DFT results

amorphous oxide with a metal composition of In:Ga:Zn = 5:1:6, Zn atom (bonded to 4 O; 3.81 Å from the defect) at an O vacancy (charge 0; the missing O was bonded to 2 In and 2 Zn; nearest metals Zn at 2.1 Å, In at 2.3 Å, Zn at 2.3 Å, In at 2.5 Å and Zn at 2.9 Å) | HSE06 on r2SCAN geometries (remark: such values missed their lab check; a learned potential made the glass; it may ionize in a larger cell) | nuclear quadrupole coupling constant C_Q of ⁶⁷Zn -11.5 MHz
bare C54-TiSi2(001), C atom (bonded to 3 H and O) of intact adsorbed MeOH, coverage 0.64 per nm² | r2SCAN on r2SCAN+rVV10 geometries (remark: the thin slab distorts; the surface is metastable, as it has a lower form) | ground-state q_Bader(C) 0.39 e | C Bader charge (core-hole state, incl. hole charge) -0.68 e | ΔN_Bader of the adsorbate (core-hole state minus ground state, overestimates charge transfer) 0.48
a free-standing (100) film of 6 cation layers cut from antipolar orthorhombic (Pbca) HfO2, indexed on a 10.0 × 5.2 × 5.0 Å cell, at +1.5% biaxial strain, bare | r2SCAN+rVV10 (remark: not checked against measurements; it may have no barrier to the lower form; only metastable) | ⟨d_bond⟩ in cation layer 1 from the surface (both faces averaged) 2.075 Å | ⟨d_bond⟩ in cation layer 2 from the surface (both faces averaged) 2.140 Å | ⟨d_bond⟩ in cation layer 3 from the surface (both faces averaged) 2.146 Å
interstitial H near the interface of amorphous Al2O3 on β-Ga2O3(-201), 5.3 Å into the amorphous Al2O3 from interface 1, bonded to 1 O at charge +1, bonded to 2 Al at charge -1 | hybrid DFT (HSE06) (remark: one site in one model; this method missed its lab check) | isotropic 1H hyperfine parameter at the most spin-polarized atom in charge state 0 1273.4 MHz
a-InZnO (In:Zn = 2:1), O atom (bonded to 2 In and 2 Zn; 3.16 Å from the defect) at an O vacancy (charge +2; the missing O was bonded to 1 In and 3 Zn; nearest metals Zn at 2.0 Å, Zn at 2.0 Å, Zn at 2.3 Å, In at 2.7 Å and In at 3.3 Å) | DFT (r2SCAN) (remark: not checked against measurements; a learned potential made the glass; without the cell's charged background, about 0.2 eV higher per unit of positive charge; with the core hole its sign may differ) | initial-state ΔBE(O 1s) vs. the O mean in the defect-free film 0.14 eV | initial-state O 1s core-level binding energy shift relative to the same atom in the defect-free structure -0.10 eV
the aqueous cleavage of the Ge-H bond of Ge(SiH3)(OH)2-H (a cluster model of SiGe) by OH⁻, 3 further explicit waters, etchant at 1 mol/L, associative path | PBE0-D3(BJ)/SMD//B3LYP-D4 (remark: this method missed its lab check; ωB97M-V's barriers for Ge and SiGe are far above those from measured etch rates) | activation free energy at 25 °C (largest rise from the reactants or any earlier minimum) 83.7 kJ mol⁻¹ | base-10 logarithm of the per-bond Eyring rate in s⁻¹ at 25 °C and an etchant concentration of 1 mol L⁻¹ -1.9
inward diffusion of O at the ferromagnetic Co(0001) surface, 2.1 O nm⁻², initial state: lowest-energy site ≤ 2.15 Å deep, final state: lowest-energy site 2.15–4.3 Å deep | rev-vdW-DF2 + harmonic transition-state theory | log₁₀(k/s⁻¹) at 200 °C -6.1 | log₁₀(k/s⁻¹) at 300 °C -2.8 | log₁₀(k/s⁻¹) at 400 °C -0.5
gaseous WF5(NiPr2) | PBE0-D3(BJ) | μ 6.11 D | HOMO energy level -8.03 eV | theoretical HOMO-LUMO energy gap 4.45 eV | zero-point energy (ZPE) 546.5 kJ mol⁻¹ | absolute entropy at 298 K (standard state) 541 J/(mol K) | harmonic IR peak position of the most intense band 674 1/cm
the gas-phase ion-pair formation e⁻ + C2HF → CF⁺ + CH⁻ + e⁻, parent molecule: fluoroacetylene | r2SCAN-D4//ωB97X-D3(BJ) (remark: not checked against measurements) | thermodynamic energy threshold E_thr at 0 K 15.50 eV
an O vacancy in amorphous In-Ga-Zn oxide (In:Ga:Zn = 1:4:1), 174-atom sample no. 1 | DD-PBE0 (remark: a learned potential made the glass; not checked against measurements; corrected for the glass's own relaxation; a lower path may be missing) | long-range migration barrier from the lowest-energy site, charge state +2 2.27 eV
a stack of α-In2Se3 (fourfold side down), α-In2Se3 (fourfold side up) and α-In2Se3 (fourfold side down) (bottom to top) in AbBcA BcAaB AbBcA stacking, sites lettered from the bottom, anions in capitals | HSE06 on r2SCAN+rVV10 geometries (remark: not checked against measurements) | V_2 − V_1 (mean electrostatic potential at each layer's atoms, layers numbered from the bottom) 6.4 mV | V_3 − V_2 (mean electrostatic potential at each layer's atoms, layers numbered from the bottom) -12.5 mV
low-density non-crystalline InGaZnO4 (mass density 5.24 g/cm³), Ga atom (bonded to 4 O; 3.85 Å from the defect) at an O vacancy holding one H (charge +1; as H on metal; the missing O was bonded to 1 In, 1 Ga and 1 Zn; nearest metals In at 2.1 Å, Zn at 2.4 Å, Ga at 3.3 Å, In at 3.5 Å and Zn at 3.7 Å) | HSE06 on r2SCAN geometries (remark: such values missed their lab check; a learned potential made the glass; includes a lasting rearrangement of the glass) | ⁷¹Ga C_Q -18.0 MHz
Mo(110), with half a layer of O in threefold hollows (2×1), one impact of a neutral 25 eV Ar atom, incident at 90° to the surface plane, undeflected path 0.72 Å from O and 0.97 Å from Mo, respectively 1.1 Å above and 0.1 Å below the highest host atom, depth positive below that atom, target temperature 0 K | r2SCAN molecular dynamics (remark: one trajectory, not a mean) | slab kinetic energy at 311.5 fs 5.99 eV
clean Si(001)-2×1, band of the rock of SiH2 bonded to C and Ge (mixed with the rock of CH3 bonded to Si; one mode per cell) at the reacting site after the step SiH3CH3(g) → SiH2CH3* + H* (at the two atoms of one dimer (bare Si and bare Ge)), 2.4 nm² cell | r2SCAN+rVV10 (remark: the product may have lower forms) | ω_harm 444 1/cm | vibrational wavenumber in the harmonic approximation with hydrogen exchanged for deuterium 334 1/cm
acid dissociation equilibrium [Cr(NH3)2(H2O)4]³⁺ ⇌ [Cr(NH3)2(OH)(H2O)3]²⁺ + H⁺ in water | r2SCAN-D4/SMD//B3LYP-D4 with no outer waters and a literature proton hydration energy (remark: the same calculation in ωB97M-V/SMD missed its lab check; the method's mean absolute error on like measurements is 4.0 log units) | pKa (25 °C) -3.3
Ge substituting for W in free-standing monolayer 2H-WS2 | hybrid DFT (HSE06) (remark: the spin is unsure; such sites, shapes and spins missed their lab check) | total spin moment, charge state +1 3 μB | total spin moment, charge state 0 2 μB